substitutional Fe–S vacancy complex, with Fe at the Mo site, in freestanding monolayer 2H-MoS2 by r²SCAN+rVV10 + SOC (remark: such values missed their lab check) → (0/1+) defect level above the top of the valence band 0.17 eV, (0/1+) defect level below the bottom of the conduction band 1.56 eV, ε(+1/0) − E_vac -5.96 eV, (1-/0) defect level above the top of the valence band 1.24 eV, (1-/0) defect level below the bottom of the conduction band 0.48 eV, ε(0/-1) − E_vac -4.88 eV
4H-silicon carbide in P63mc, hexagonal, gold replacing silicon, lowest-energy configuration for each charge state by DD-r²SCAN (remark: not checked against measurements) → (0/1+) defect level above the top of the valence band 0.67 eV, pressure coefficient of ε(+1/0) − EV 5 meV/GPa, pressure dependence of the (+1/0) level depth below EC, d(EC − ET)/dP -2 meV/GPa
o-hafnium dioxide in Pca21, orthorhombic, cobalt interstitial defect by DD-RSH-CAM (remark: a lower state may be missing; less sure for a partly filled d or f shell; this method missed its lab check) → (1-/0) defect level above the top of the valence band 5.86 eV, (1-/0) defect level below the bottom of the conduction band 1.25 eV
beta-silicon nitride, titanium replacing silicon, M_tot = 0 μ_B at q = 0, M_tot = 1 μ_B at q = -1 by HSE06 → (1-/0) defect level above the top of the valence band 3.58 eV, (1-/0) defect level below the bottom of the conduction band 2.19 eV